{"compound": "orthorhombic F10K5Li2Nd", "space_group": "Pnma, no. 62", "method": "HSE06 hybrid DFT", "remark": "4f levels left out", "computed least direct gap [eV]": 8.83}
{"compound": "tetragonal Al8CoSc2", "space_group": "P4/mmm, no. 123", "method": "r2SCAN meta-GGA", "field gradient Vzz (Sc) [×10²¹ V/m²]": -0.18, "field gradient's asymmetry (Sc)": 0.00, "quadrupole coupling size (Sc) [MHz]": 0.976, "highest NQR line (Sc) [MHz]": 0.209, "field gradient Vzz (Co) [×10²¹ V/m²]": 1.03, "field gradient's asymmetry (Co)": 0.00}
{"compound": "Sc2Rh5SnB2", "space_group": "P4/mbm", "method": "r2SCAN meta-GGA", "field gradient Vzz (B) [×10²¹ V/m²]": -0.52, "field gradient's asymmetry (B)": 0.51, "quadrupole coupling size (B) [MHz]": 0.514, "highest NQR line (B) [MHz]": 0.268}
{"compound": "tetragonal Al2Ni5Zr", "space_group": "I4/mmm, no. 139", "method": "r2SCAN meta-GGA", "plasma frequency [eV]": 3.51, "rms Fermi velocity [×10⁵ m/s]": 4.28, "resistivity times mean free path [×10⁻¹⁶ Ω m²]": 18.2, "lowest plasma frequency [eV]": 2.64, "highest plasma frequency [eV]": 3.87, "resistivity times mean free path along best axis [×10⁻¹⁶ Ω m²]": 15.0}
{"compound": "tetragonal CoMgSn", "space_group": "P4/nmm, no. 129", "method": "r2SCAN meta-GGA", "sizes of spin moments (with spin-orbit coupling, Co) [μB]": 1.20}
{"compound": "orthorhombic Ga4LaSr2", "space_group": "Immm, no. 71", "method": "r2SCAN meta-GGA", "elastic constant (C11) [GPa]": 110, "elastic constant (C12) [GPa]": 18.7, "elastic constant (C13) [GPa]": 22.0, "elastic constant (C22) [GPa]": 68.1, "elastic constant (C23) [GPa]": 31.7, "elastic constant (C33) [GPa]": 60.1}
{"compound": "tetragonal Cu6Si2Zr", "space_group": "P4/mmm, no. 123", "method": "r2SCAN meta-GGA", "energy of formation [eV per atom]": -0.3}
{"compound": "PdAuTe4", "space_group": "P2/m", "method": "r2SCAN+rVV10", "bulk modulus [GPa]": 40}